DFT results

PET-OMat-S (machine-learned potential) run on MnPd3Ni12 (P4/mmm) (remark: without LO-TO splitting) finished: highest zone-center phonon frequency = 274 cm⁻¹
GW (G0W0@PBE) run on LaScAl2O6 (No. 123), [100], [001] shear strain component = +2.25% finished: calculated band gap = 3.6 eV
OFR2 run on HfTe (No. 194) (remark: doubtful) finished: mean Fermi velocity = 3.703 10⁵ m/s
DFT (PBEsol) run on La3Y5ScGa6 (No. 22) finished: lattice constant a = 6.409 Å, lattice constant b = 12.58 Å, lattice constant c = 19.23 Å, density = 5.677 g/cm³, mean distance to the nearest neighbour = 2.841 Å
DFT (PBEsol) run on LaAgSbF (No. 129), -3% strain applied along the [001] axis finished: volume = 20 Å³ per atom
DFT (PBEsol) run on MnFe4Pt2Ni (No. 10), P2/m site ordering (remark: doubtful: it relaxed to a cell whose proportions differ from the given one's by over 8%) finished: density of states within about 0.4 eV of the Fermi level = 1.163 states/eV per atom, spin polarisation near the Fermi level = -9.66 %, largest spin moment on one atom = 2.783 μB, energy relative to the Pmmm order = 108.9 meV/atom
DFT (PBEsol) run on Co2NiAg3 (No. 156), -1% (0001) biaxial strain finished: lattice constant a = 2.659 Å, lattice constant c = 13.26 Å, density = 10.23 g/cm³, mean distance to the nearest neighbour = 2.567 Å, shortest distance from Ni to its first shell of neighbours = 2.383 Å, longest distance from Ni to its first shell of neighbours = 2.706 Å
HSE06 hybrid DFT run on Sr2Sb2O2Se3 (No. 12) finished: formation energy = -1.6 eV per atom